DFT results

Sc3GeTe2 (space group C2/c), Sb dopant on a Ge site, 1 out of 6 by r2SCAN+rVV10 -> DOS within ~0.4 eV of EF 0.421 states/eV per atom